formula	symmetry	case	theory	remark	result	measured
Bi2Sb2PO4Cl	No. 8	-	DFT (PBE)	doubtful	mh* (harmonic average over directions) 1.283 mₑ	-
YAl2N3	No. 164	neutral yttrium vacancy, 24-atom supercell	DFT (PBE)	doubtful: the moment doesn't fit the electron count, so bands are partly filled on this k-mesh	net magnetic moment of the simulation cell (spin only) 2.708 μ_B; maximum site-projected spin moment 0.238 μ_B	-
HfZrSnS6	-	two-dimensional crystal	optB88-vdW	-	valence band maximum below the vacuum level 6.81 eV	-
(0 1 0) Fe2Co surface	No. 69	thickness t = 9.9 Å	DFT (PBEsol)	-	average nearest-neighbor distance 2.393 Å; geometric slab thickness excluding atomic radii 7.982 Å; separation of the closest pair of atoms 2.342 Å	-
MoSTe	No. 8	two-dimensional crystal, thickness of 2 layers	PBE+D3(BJ)	doubtful	valence band maximum below the vacuum level 4.49 eV	-
MgFeF4	No. 65	-	DFT (PBEsol)	-	compression modulus 103 GPa	-
Cu2GaAlSe4	I-4	neutral Al vacancy, 40-atom cell, from the pure elements	PET-MAD-S 1.6 (machine-learned potential)	-	defect formation enthalpy ΔHf 3.18 eV	-
MnFe2O4	No. 227	-	DFT (PBE)	-	DOS within ~0.4 eV of EF 0.672 states/eV per atom; near-EF spin polarization -80.03 %; maximum site-projected spin moment 4.123 μ_B	ordered moment 4.6 μB (spinel, powder, for Mn, 4.2 K, mean over tetrahedral A site, about 81% Mn, rest Fe, neutron diffraction)